Within r2SCAN with HSE06 band edges, a Nb_Al center in YAl₃N₄ (space group No. 8) (an ordered alloy, on the 2a site with 4 N neighbours at a mean 1.95 Å) is found to have a highest stable charge of 2 e and a lowest stable charge of 0.00 e.
A Sr_Al center in InAl₃As₄ (space group No. 215) (an ordered alloy) was studied in DD-RSH-CAM (remark: a further charge may be stable; this method missed its lab check), where its highest stable charge equals 0.00 e and its lowest stable charge equals -1 e.
A Nb_In center in w-InN was studied in DD-RSH-CAM (remark: a further charge may be stable; this method missed its lab check), where its highest stable charge equals 2 e and its lowest stable charge equals 0.00 e.
Sn on P's site in InAlP2 (space group P-4m2) was studied in r2SCAN with HSE06 band edges (remark: a charge may not be stable; this method missed its lab check), where its highest stable charge equals 2 e.
Within r2SCAN with HSE06 band edges, a Ce_Zr center in ZrO₂ (space group No. 137) (remark: a further charge may be stable; not checked against measurements) is found to have a highest stable charge of 0.00 e.
Within hybrid DFT (HSE06), an I_As center in Al₂SbAs (space group No. 115) (an ordered alloy) (remark: a further charge may be stable) is found to have a highest stable charge of 2 e and a lowest stable charge of 0.00 e.
Within DD-RSH-CAM, a Bi_S center in 1T-HfS₂ (remark: a further charge may be stable; this method missed its lab check) is found to have a highest stable charge of 5 e and a lowest stable charge of -1 e.
Within r2SCAN+rVV10 with HSE06 band edges, a Pd_Al center in In₃AlAs₄ (space group No. 215) (an ordered alloy) (remark: a charge may not be stable) is found to have a highest stable charge of 2 e.